Computed values

Formula  Space group  Case  Theory  Remark  Result
monoclinic Mg$_3$ZnO$_4$ (magnesium zinc oxide)  #8  -  r2SCAN meta-GGA  -  average phonon frequency of the Mg atoms 361 cm⁻¹; average phonon frequency of the Zn atoms 185 cm⁻¹; average phonon frequency of the O atoms 451 cm⁻¹
monoclinic SnTeSe$_4$  #12  -  r2SCAN+rVV10  -  formation energy per atom -0.2 eV per atom
CaMnSbO6  P-31c  -  r2SCAN+U  -  rms vibrational amplitude of oxygen in the c direction at 298 K 0.101 Å; rms displacement of O perpendicular to c at 298 K 0.088 Å
monoclinic AsP$_3$  #8  hole transport  r2SCAN + spin-orbit coupling  The undoped crystal's own electrons and holes change the coefficient by 10 μV/K or more up to 10¹⁹ per cm³ at 300 K, up to 10²⁰ at 600 K and up to 10²⁰ at 900 K, and the second set's often at heavier doping and lower temperature too. Those values, of which some even have their sign reversed, hang on the gap, and on giving electrons and holes the same relaxation time. r2SCAN usually makes a gap too narrow. HSE06 gives these bands a gap of 0.55 eV  maximum PF/τ at 300 K 9.3 ×10¹⁰ W/(m K² s); maximum PF/τ at 600 K 20 ×10¹⁰ W/(m K² s); maximum PF/τ at 900 K 29 ×10¹⁰ W/(m K² s)